DFT results

compound  system  functional  d(Cl–Ge) at the TS (bond formed) [Å]  d(Si–Ge) at the TS (bond formed) [Å]  TS bond length of the Si–Cl bond that is cleaved [Å]  lower bound on the magnitude of the imaginary frequency at the transition state [cm⁻¹]
Ge(001)-(2×1), bare except at the reaction site  reaction SiCl3* → SiCl2* + Cl* (decomposition of an adsorbed fragment; the group's Cl moves to a surface Ge atom that is bonded to its site, and its Si atom bonds to a surface Ge atom that is bonded to its site) at neighbouring atoms of two dimers in one row (Ge-SiCl3 and Ge-Cl), 2.56 nm² supercell  r2SCAN+rVV10  2.36  2.59  2.51  101